compound & system & functional & remark & result \\
\hline
the reaction CH2CHCH* → C2H2* + CH2* on Si-terminated IrSi(011) (axes b < a < c) & - & RPBE//rev-vdW-DF2 & not checked against measurements & reaction energy with each species adsorbed separately 0.72 eV \\
splitting of chemisorbed AlBrI into adsorbed AlBr and an iodine adatom on Al-terminated Al$_3$Ti(110) & - & RPBE//rev-vdW-DF2 & this method puts whole depositions too far uphill & reaction energy with each species adsorbed separately 0.18 eV \\
breaking of the H–O bond of surface-bound OH, giving H* and O*, on Ru(0001) predosed to 7.9 O per nm² & surface cell area 1.02 nm² & optB88-vdW//rev-vdW-DF2 & not checked against measurements & reaction energy with each species adsorbed separately 0.16 eV \\
the reaction Ti(CH3)2Cp2* → Ti(cyclo[CCHCHCHCH])(CH3)2(Cp)* + H* on Si-terminated TiSi(210) (axes b < c < a) & - & optB88-vdW//rev-vdW-DF2 & this method puts whole depositions too far uphill & reaction energy with each species adsorbed separately -0.36 eV \\
OSiO(ads) → SiO(ads) + O(ads) on Al$_3$Sc(111) with mixed Al/Sc termination & - & rev-vdW-DF2 & not checked against measurements & reaction energy with each species adsorbed separately -0.21 eV \\
Hf(NH)Br$_2$(ads) → HfNBr$_2$(ads) + H(ads) on HfN(100) with mixed Hf/N termination & - & r2SCAN+rVV10//rev-vdW-DF2 & this method puts whole depositions too far uphill; the program warned about an electronic state & reaction energy with each species adsorbed separately -0.16 eV \\
Rh(CH3CH(CH2)CH3)Cl2* → RhCl2* + CH3CH(CH2)CH3* on the Al/Rh-terminated RhAl(110) surface & - & r2SCAN+rVV10//rev-vdW-DF2 & this method puts whole depositions too far uphill & reaction energy with each species adsorbed separately -0.17 eV \\
the reaction Ir(acac)(CO)2* → Ir(CH3C(O)CC(CH3)O)(CO)2* + H* on Ir(211) & acac: acetylacetonate & RPBE//rev-vdW-DF2 & this method puts whole depositions too far uphill & reaction energy with each species adsorbed separately -0.58 eV \\
clean (110) surface of molybdenum & reaction MoO2Cl2 → MoOCl2* + O* at a full inhibitor layer of hexanethiol (bound by HexSH → C6H13* + S* + ½ H2; 2.6 per nm²), 1.54 nm² supercell & rev-vdW-DF2//r2SCAN+rVV10 & not checked against measurements; other bonds change too; the inhibitors move aside, over an unknown barrier & E(adsorbed products) − E(separated reactants) -2.30 eV \\
hydroxylated m-ZrO$_2$($\bar{1}$11), bridging OH coverage 4.5 nm⁻² & reaction Ru(tmm)(CO)3 → Ru(tmm)(CO)2* + CO (Ru(tmm)(CO)3 = tricarbonyl(trimethylenemethane)ruthenium) at a full inhibitor layer of (dimethylamino)trimethylsilane (bound by SiMe3(NMe2) + H* → SiC3H9* + C2H7N; 3.0 per nm²), less one molecule per cell,, 1.33 nm² supercell & rev-vdW-DF2//r2SCAN+rVV10 & not checked against measurements & E(adsorbed products) − E(separated reactants) 1.01 eV; net reaction energy with reactants and products at infinite separation 1.01 eV \\
amorphous-phase SiO$_2$ & reaction Si-O + H2O → Si-OH + H-O of one molecule with one Si-O bond, for one 1.61 Å Si–O bond chosen for its low-energy transition state, attacked Si coordinated by 4 O, leaving O by 2 Si, Si–O–Si angle 132° & rev-vdW-DF2 on r2SCAN+rVV10 geometries & the same calculation in r2SCAN+rVV10 missed its lab check on reaction energies; a learned potential made the glass & net reaction energy E$_{rxn}$ (reference: molecule in vacuum and empty glass matrix, negative values favorable) -0.39 eV \\
amorphous Si3N4 with 4.3 F and 4.3 NH per nm² & reaction N-H* + HfCp(NMe2)3 → N-Hf(C5H5)(NMe2)2* + HNMe2 (HfCp(NMe2)3 = (cyclopentadienyl)tris(dimethylamido)hafnium), 1.16 nm² cell & optB88-vdW//r2SCAN+rVV10 & not checked against measurements; its edge-sharing tetrahedra may be unusually reactive; one patch of a glass that a learned potential made; the slab has a lower form & overall reaction energy, separated reactants to separated products (annealed surface) -1.03 eV \\
AlN(0001) surface with three quarters of its outermost Al atoms capped by NH$_2$ and the remainder by NH$_3$ & etch step *Al + *NH2 + HCl(g) → *Al-Cl + NH3(g) (HCl turning NH2 into NH3), 1.00 nm² surface cell & r2SCAN+rVV10 & not checked against measurements; the polar slab has an unscreened field & rxn energy (sep. reactants → sep. products, best site found) -1.08 eV; energy of reaction from infinitely separated reactants to surface-bound products prior to desorption -1.03 eV \\
surface reaction SiCl(ads) → Cl(ads) + Si(ads) on Si-terminated C54-phase TiSi$_2$(111) & - & r2SCAN+rVV10//rev-vdW-DF2 & not checked against measurements; the surface itself rearranges & reaction energy with each species adsorbed separately -0.01 eV \\
elementary step CH$_2$C(O)O* + * → CH$_2$CO* + O* on Cu(111) & - & RPBE//rev-vdW-DF2 & not checked against measurements & reaction energy with each species adsorbed separately 0.75 eV \\
amorphous Al$_2$O$_3$ with 7.2 OH/nm² & reaction C4H12NSi* + H2O → C4H13NOSi + H* at a full inhibitor layer of bis(dimethylamino)dimethylsilane (bound by SiMe2(NMe2)2 + H* → SiC4H12N* + C2H7N; 1.8 per nm²), 1.11 nm² supercell & rev-vdW-DF2//r2SCAN+rVV10 & r2SCAN+rVV10 missed its lab check on layers' densities and losses; one patch of a glass that a learned potential made; the slab has a lower form & E(adsorbed products) − E(separated reactants) 0.42 eV; net reaction energy with reactants and products at infinite separation 1.11 eV; overall reaction energy, separated reactants to separated products (annealed surface) 0.93 eV; product desorption energy 0.69 eV \\
step in which adsorbed CHCHCHC and adsorbed O react to give adsorbed CCHCHC and adsorbed OH on Rh(211) & - & optB88-vdW//rev-vdW-DF2 & not checked against measurements & reaction energy with each species adsorbed separately -0.12 eV \\
transfer of one H atom from adsorbed cyclo[CH(SiH$_2$)CHCHCHCH] to the surface, giving cyclo[CH(SiH)CHCHCHCH]*, on the silicon-terminated (110) facet of Mo$_3$Si & - & RPBE//rev-vdW-DF2 & not checked against measurements & reaction energy with each species adsorbed separately -0.01 eV \\
reaction N(CH3)2* → CH3NCH2* + H* on Si-terminated ZrSi2(021) (axes c < a < b) & - & optB88-vdW//rev-vdW-DF2 & not checked against measurements & reaction energy with each species adsorbed separately 0.32 eV \\
decomposition of surface-bound Al(C$_2$H$_5$)$_2$(CH$_3$) to surface-bound Al(C$_2$H$_5$)(CH$_3$) and C$_2$H$_5$ on aluminum-terminated Al$_3$Ta(110) & - & r2SCAN+rVV10//rev-vdW-DF2 & this method puts whole depositions too far uphill & reaction energy with each species adsorbed separately 0.30 eV \\
CH$_3$CH$_2$CH$_2$CH$_2$(ads) → CH$_3$CH$_2$CH$_2$CH(ads) + H(ads) on CoSi(100) with mixed Co/Si termination & - & optB88-vdW//rev-vdW-DF2 & not checked against measurements & reaction energy with each species adsorbed separately 0.50 eV \\
elementary step CH$_2$CN* + * → CHCN* + H* on W(110) & - & optB88-vdW//rev-vdW-DF2 & not checked against measurements & reaction energy with each species adsorbed separately -0.16 eV \\
Ti(0001) with 0.8 I/nm² on the terrace & etch step *TiI2 + *I → TiI3(g) (the Ti is an adatom, and takes I from the terrace), 1.19 nm² surface cell & r2SCAN+rVV10 & not checked against measurements; r2SCAN+rVV10's magnetism here may be an artefact; the open-shell product is less sure & reaction energy including product desorption 5.78 eV; desorption energy (E$_{des}$) of the gas-phase product 5.70 eV \\
amorphous-phase Si$_2$N$_2$O & reaction Si-O + NH3 → Si-NH2 + H-O of one molecule with one Si-O bond, attack at the Si of one SiO3N1 unit, 1.63 Å bond picked for low saddle-point energy, leaving O shared by 2 Si with a bridging angle of 120° & r2SCAN on r2SCAN+rVV10 geometries & the same calculation in r2SCAN+rVV10 missed its lab check on reaction energies; a learned potential made the glass; the attacked bond doesn't fully break & net reaction energy E$_{rxn}$ (reference: molecule in vacuum and empty glass matrix, negative values favorable) -0.03 eV \\
amorphous hydrogenated silicon carbonitride (a-SiCN:H) containing 39 at.% hydrogen (Si$_{36}$N$_{22}$C$_{28}$H$_{54}$ model) & reaction Si-H + H2S → Si-SH + H2 of one molecule with one Si-H bond, lowest value found among bonds of this type & PBE0-D3(BJ) on r2SCAN+rVV10 geometries & the same calculation in r2SCAN+rVV10 missed its lab check on reaction energies; the glass is a bond-switching model & reaction energy E$_{rxn}$ (w.r.t. the isolated molecule and bare glass, by-product outgassed, negative if downhill) -0.86 eV \\
the reaction CCHCHCC* → CHCHC* + C2* on Al-terminated RuAl(100) & - & RPBE//rev-vdW-DF2 & not checked against measurements & reaction energy with each species adsorbed separately 0.46 eV \\
elementary step CH$_3$OH* + * → CH$_3$O* + H* on Ni(111) & - & rev-vdW-DF2 & not checked against measurements & reaction energy with each species adsorbed separately -0.59 eV \\
amorphous WO3 with 4.1 OH per nm² (a model of tungsten's native oxide) & reaction C2H3O2* + H2O → AcOH + OH* at a full inhibitor layer of acetic acid (bound by AcOH + OH* → C2H3O2* + H2O; 3.4 per nm²), 1.46 nm² cell & r2SCAN+rVV10 & this method missed its lab check on layers' densities and losses; one patch of a glass that a learned potential made; other bonds change too & E(adsorbed products) − E(separated reactants) -1.02 eV; net reaction energy with reactants and products at infinite separation -0.46 eV; product desorption energy 0.56 eV \\
reaction Al(N(CH3)2)I* → Al(N(CH3)2)* + I* on Al-terminated θ-CuAl2(001) & - & optB88-vdW//rev-vdW-DF2 & this method puts whole depositions too far uphill & reaction energy with each species adsorbed separately 0.56 eV \\
Si(100)-(2×1):H with one H per dimer atom & reaction Si-H* + AcOH → Si-OAc* + H2 (AcOH = acetic acid), 1.18 nm² supercell & optB88-vdW//r2SCAN+rVV10 & not checked against measurements & E(adsorbed products) − E(separated reactants) -0.91 eV; net reaction energy with reactants and products at infinite separation -0.84 eV; product desorption energy 0.08 eV \\
clean (111) surface of platinum & reaction RuO4 → RuO3* + O*, 1.07 nm² supercell & RPBE//r2SCAN+rVV10 & not checked against measurements; its electronic state is in doubt & E(adsorbed products) − E(separated reactants) -0.08 eV \\
SiI$_2$OH* → SiI$_2$* + OH* on Si-terminated tetragonal MoSi$_2$(112) & - & optB88-vdW//rev-vdW-DF2 & not checked against measurements; a pose with a barely broken bond is lower & reaction energy with each species adsorbed separately -0.24 eV \\